compound & space group & system & functional & remark & result \\
\hline
HfNb2Ni6Ga3 & Immm & - & BEEF-vdW & - & density of states within about 0.4 eV of the Fermi energy 0.700 states/eV per atom \\
AgSeF6 & Fm-3m & - & PBEsol & without LO-TO splitting & maximum zone-center phonon frequency (no LO-TO splitting) 472 cm^-1 \\
YScIn2N4 & I4/mmm & at 8 GPa & HSE06 & - & calculated minimum vertical band gap 1.567 eV \\
Au2Ga2Sn & P-3m1 & - & PET-OMat-S (machine-learned potential) & - & Voigt–Reuss–Hill shear modulus 6.25 GPa; VRH Young's modulus 18.15 GPa; elastic constant C11 76.64 GPa; elastic constant C12 57.12 GPa; elastic constant C13 56.16 GPa; elastic constant C33 80.75 GPa \\
ordered Mg0.6Zn0.4O & R-3m & -1.6% biaxial strain in the (0001) plane & LDA & - & calculated minimum vertical band gap 3.068 eV \\
Al2NP & P3m1 & - & r²SCANh & - & calculated minimum vertical band gap 0.742 eV \\
PbZn3Se2STe & Cm & on the lattice of CdZn3Se2STe & TPSSh & - & calculated minimum vertical band gap 1.947 eV \\
ordered Ga0.4In0.6N & R3m & - & PBEsol & without LO-TO splitting & maximum zone-center phonon frequency (no LO-TO splitting) 682 cm^-1 \\
B1 HfC & - & +1% biaxial strain in the (111) plane & PET-OMAD-S (machine-learned potential) & - & average volume per atom 12 Å³ per atom \\
ordered MgSiP1.5As0.5 & C2 & - & PBEsol & without LO-TO splitting & maximum zone-center phonon frequency (no LO-TO splitting) 474 cm^-1 \\
Mg3NSb & Pm-3m & - & PBEsol & doubtful & static dielectric constant κ 33 \\
CsHS & P2_1/m & - & PET-OMAD-S (machine-learned potential) & - & average volume per atom 29 Å³ per atom \\